1. Ti2Pt3 (010) in #63, thickness t = 9.5 Å: PBEsol surface energy 1.8 J/m2
2. IrAsTe in Pmn21, (100) surface, 13.8 Å film: TM (remark: doubtful: it includes the strain energy of another functional's geometry) surface energy 1.5 J/m2
3. Mg2CuInS4 (100) in #121, thickness t = 8.4 Å: HSEsol (remark: doubtful: it includes the strain energy of another functional's geometry) surface energy 1.2 J/m2
4. SrS2 (strontium disulfide) in #15, (010) slab, thickness t = 11.2 Å: HSE06 surface energy 0.7 J/m2
5. Cu3SbTe4 in I-42m, (100) surface, 12.1 Å film: LDA (remark: doubtful: it includes the strain energy of another functional's geometry) surface energy 0.6 J/m2
6. Pd2NiTe6 (10-10) in #162, thickness t = 11.9 Å: PBEsol surface energy 0.7 J/m2
7. YRhPdZn in F-43m, (110) surface, 11.4 Å film: PBEsol surface energy 1.2 J/m2
8. Rh4CoGa5 (110) in #123, thickness t = 6.3 Å: r2SCAN (remark: doubtful) surface energy 1.5 J/m2
9. ScAuZnIn (110) in #216, thickness t = 9.4 Å: r2SCAN surface energy 0.9 J/m2
10. Li2NiIn in F-43m, (110) surface, 10.8 Å film: PET-OMat-S (machine-learned potential) surface energy 0.9 J/m2
11. Ag3CuAl3 (110) in #107, thickness t = 4.2 Å: HSE06 (remark: doubtful: it includes the strain energy of another functional's geometry) surface energy 0.9 J/m2
12. RuPdGeSi in Pmn21, (100) surface, 9.4 Å film: PBEsol surface energy 1.9 J/m2
13. Ti3Ga (111) in #221, thickness t = 6.9 Å: r2SCAN surface energy 2.1 J/m2
14. ZnSe (zinc monoselenide) in #160, (11-20) slab, thickness t = 10.0 Å: Stillinger-Weber (force field) surface energy 1.0 J/m2 [experiment: ZnSe (F-43m): surface energy 0.6 J/m² ((110) face, fracture energy, fracture experiments)]
15. MgPbSnS3 (11-20) in #156, thickness t = 4.0 Å: PBEsol surface energy 0.2 J/m2
16. α-titanium (10-11), thickness t = 15.4 Å: HSE06 (remark: doubtful: it includes the strain energy of another functional's geometry) surface energy 2.2 J/m2 [experiment: Ti (P63/mmc): mean surface energy 1.7 J/m²]
17. YCo2Ge2 (100) in #129, thickness t = 4.0 Å: MACE-MPA-0 (machine-learned potential) surface energy 1.3 J/m2
18. Zr6In2N (111) in #225, thickness t = 5.1 Å: r2SCAN surface energy 1.6 J/m2
19. CdSiPAs in Cc, (010) surface, 12.2 Å film: HSE06 surface energy 0.7 J/m2
20. LiSrAs (010) in #62, thickness t = 6.7 Å: BEEF-vdW (remark: doubtful: it includes the strain energy of another functional's geometry) surface energy 0.7 J/m2
21. InAl2As3 (100) in #36, thickness t = 12.3 Å: HSE06 surface energy 0.7 J/m2
22. Ba4Sr2Ca3 (010) in #12, thickness t = 9.3 Å: r²SCAN+rVV10 surface energy 0.4 J/m2
23. LaNi4Zn2 (101) in #139, thickness t = 11.7 Å: vdW-DF2 (remark: doubtful: it includes the strain energy of another functional's geometry) surface energy 1.1 J/m2
24. La2C2O (010) in #15, thickness t = 6.4 Å: PBEsol surface energy 0.9 J/m2